Calculated properties

With PBEsol with the coupling to phonons, with spin-orbit coupling, we obtain for intermetallic Ta2Ru3Pd3 (space group Pmmm, no. 47) a γ (with SOC) of 15.20 mJ/(mol K²).
Calculations on calcium platinum boride (Ca3Pt7B2) (space group R-3m, no. 166) with PBEsol with the coupling to phonons, with spin-orbit coupling yield a γ (with SOC) of 5.89 mJ/(mol K²).